{"formula": "180-degree domain wall lying in (010) in ferroelectric Pca21 HfO2", "case": "with the tetragonal pattern reversed and the polar layers in register, which is locally Pbca, strained across the polar axis by -1.5% along a and 0% along b", "xc": "r²SCAN+rVV10", "remark": "not checked against measurements", "computed band gap (of a single domain, on the supercell's k-mesh) [eV]": 5.0, "computed band gap (with the walls, on the supercell's k-mesh) [eV]": 4.9, "valence-band edge shift with respect to the single domain [eV]": -0.01, "conduction band minimum relative to that of a single domain [eV]": -0.10}
{"formula": "La/Ta co-doped tetragonal ZrO2 (P42/nmc) with 6.25% La and 6.25% Ta on the cation sites", "case": "stress-free, Zr28La2Ta2O64 SQS supercell, one configuration", "xc": "hybrid DFT (HSE06)", "remark": "not checked against measurements", "computed band gap (counting any defect levels) [eV]": 5.6}
{"formula": "Pca2₁ HfO2 with 12.5% Sc on cation sites and 6.25% F on anion sites", "case": "unstressed, one Hf28Sc4O60F4 SQS, uniform polarization inversion, polar → tetragonal → reversed polar", "xc": "HSE06 on r²SCAN+rVV10 geometries", "remark": "the tetragonal structure is distorted", "computed band gap (at the transition state) [eV]": 6.3}
{"formula": "Al-substituted polar orthorhombic Hf0.5Zr0.5O2 with Al on 6.25% of cation sites and 1.56% of the O sites vacant to compensate it", "case": "ε = 0% (biaxial), (001) film, Hf15Zr15Al2O63 SQS supercell, uniform P reversal, oxygen moving across the cation planes via a Pbcm structure", "xc": "HSE06 on r²SCAN+rVV10 geometries", "computed band gap (at the transition state) [eV]": 4.9}
{"formula": "wurtzite GaN with Gd on 8.33% of the cation sites", "case": "(0001) film at -1% biaxial strain, one quasi-random Ga44Gd4N48 cell", "xc": "DFT (PBEsol)", "remark": "the same calculation in HSE06 missed its lab check; 4f levels left out", "computed band gap (counting any defect levels) [eV]": 1.9}
{"formula": "Zn+Ta co-substituted rocksalt GaN (cation-site fractions: 16.7% Zn, 8.33% Ta)", "case": "stress-free, Ga36Zn8Ta4N48 SQS supercell, one configuration", "xc": "DFT (r2SCAN)", "remark": "the same calculation in HSE06 missed its lab check", "computed band gap (counting any defect levels) [eV]": 1.5}
{"formula": "antipolar orthorhombic (Pbca) ZrO2 with Ca on 3.12% of the cation sites and Ta on 6.25% of the cation sites", "case": "stress-free, one quasi-random Zr29Ta2CaO64 cell", "xc": "r²SCAN+rVV10", "remark": "not checked against measurements", "computed band gap (counting any defect levels) [eV]": 4.1}
{"formula": "P42/nmc tetragonal Hf0.5Zr0.5O2, Ni on 6.25% of cation sites, compensating O vacancies on 3.12% of O sites", "case": "stress-free, Hf15Zr15Ni2O62 SQS supercell, one configuration", "xc": "hybrid DFT (HSE06)", "remark": "not checked against measurements; the tetragonal cell is distorted, and is tetragonal only on average", "computed band gap (counting any defect levels) [eV]": 4.9}